Computed values

rutile cell of 8 TiO2 formula units in which hafnium replaces 1 of the titanium atoms, (110) film clamped to the lattice of SnO2, space group Cm, the ideal rutile cell's axes a ≤ b, single domain at 0 K and fixed strain / r²SCAN+rVV10 with PBEsol's Born charges and ε∞ (remark: this method missed its lab check; functionals give different space groups; for one orientation of the dopants; the cell is polar, so this may be a frozen ferroelectric's response; undoped rutile TiO2 comes out much too soft) / lowest principal static permittivity: 55.0 / middle principal static permittivity: 108 / highest principal static permittivity: 158
amorphous In-Ga-Zn oxide (In:Ga:Zn = 4:2:3), hydroxyl's O at interstitial H (charge +1) / r²SCAN (remark: such values missed their lab check; a learned potential made the glass; some sites aren't minima in HSE06; some sites include a lasting rearrangement of the glass) / size of the quadrupole coupling C_Q of ¹⁷O (mean over the 6 sites where it's bonded to 1 In and 2 Zn): 5.47 MHz
cleavage of CHNC* into CH* and CN* on δ-Ni2Si(100) terminated by Ni (axis convention b < a < c) / RPBE//rev-vdW-DF2 / activation barrier from the adsorbed reactant: 0.85 eV
Si (Fd-3m), (110) cleavage through a layer of substitutional Ge on Si sites, 1.19 Ge per nm² or 1 per 4 primitive cells of the plane, neutral cell, cut between atomic planes 1.92 Å apart / r²SCAN / rigid separation energy (at a rigid opening of 2.2 Å): 3.655 J/m² / rigid separation energy (rigidly separated, far apart): 3.859 J/m²
reaction Ru(dmpd)2* → Ru(CH3C(CH2)CHC(CH2)CH2)(dmpd)* + H* on Ru(10-15), dmpd: 2,4-dimethylpentadienyl / harmonic transition-state theory on r²SCAN+rVV10//rev-vdW-DF2 (remark: the same calculation in rev-vdW-DF2 missed its lab check on barriers) / log10 of the forward rate constant in s⁻¹ (200 °C): 6.3 / log10 of the forward rate constant in s⁻¹ (300 °C): 7.4 / log10 of the forward rate constant in s⁻¹ (400 °C): 8.2 / log10 of the backward rate constant in s⁻¹ (300 °C, per site at unit coverages): -8.2 / log10 of the reaction probability per collision from the gas (300 °C): 0.0
clean Cu(111) vs. amorphous SiO2 with 4.1 OH/nm², initial uptake of MoCl5 after the inhibitor (dimethylamino)trimethylsilane (100 Pa; a full layer wherever it stays), precursor at 10 Pa / transition-state theory on optB88-vdW//r²SCAN+rVV10 (no better than guessing on published processes) (remark: r2SCAN+rVV10 missed its lab check on sticking probabilities; first steps on ideal surfaces, not a film's selectivity; one patch of a glass that a learned potential made; the slab has a lower form; this approach missed its lab check on selectivity) / log10 of the uptake rate on Cu(111) over that on SiO2 (250 °C): 13.7
Os (P63/mmc), free-standing 1.9 nm thick (10-10) film, 16 atomic layers, both faces Os-terminated and cut 0.79 Å above the next layer / r²SCAN (remark: magnetic here, unlike the bulk, perhaps spuriously) / relaxed interlayer spacing (layers 1 and 2 from the top): 0.661 Å / relaxed interlayer spacing (layers 2 and 3 from the top): 1.585 Å / relaxed interlayer spacing (layers 3 and 4 from the top): 0.778 Å
single Ni atom on freestanding 1T-PtS2 monolayer with two S vacancies at nearest sites on opposite faces, where it lands, in a periodic sheet of 46 atoms / r²SCAN+rVV10 / highest filled level relative to the vacuum (on the atom's side): -5.96 eV / lowest empty level relative to the vacuum (on the atom's side): -5.04 eV